Calculations on Te1 Zn1(110) (13.1 Å slab) with DFT-LDA yield a calculated energy band gap of 1.38 eV. Experimentally, bulk Te1 Zn1 (zinc blende, F-43m) has a band gap of 2.25 eV. Calculations on layered α-LiAlO2 with DFT (PBEsol) yield an ε_s of 11.2. With DFT (PBE), we obtain for the (10-10) surface of wurtzite AlN (P63mc) (13.5 Å film) an ionization potential (IP) of 5.65 eV. Measurements on AlN (P63mc) find an ionisation energy of 9.5 eV (air-exposed epitaxial film, unchanged after sputter and anneal, synchrotron ARUPS). Calculations on GaBSb2 (R3m) with PET-OMAD-S (machine-learned potential) yield an atomic volume of 22.8 A^3/atom. With optB88-vdW, we obtain for a sheet of GeSb2Se2Te2 (R3m) (1 layer) (remark: doubtful) an electron affinity χ of 4.94 eV. Calculations on orthorhombic Hf1 O2(100) (#29) (5.2 Å slab) with HSE06@PBE yield a calculated energy band gap of 5.92 eV. Experiment gives bulk Hf1 O2 (phase not stated) a band gap of 5.8 eV (approximate). With DFT (PBE), we obtain for the (100) surface of CdZn4Se5 (I-4m2) (4.1 Å film) an electron affinity χ of 3.58 eV. With mBJ, we obtain for cubic Bi1 Co1 Zr1 (#216) a calculated largest spacing between adjacent energy levels near the Fermi level of 1.028 eV and a calculated E_LUMO − E_HOMO of 1.028 eV.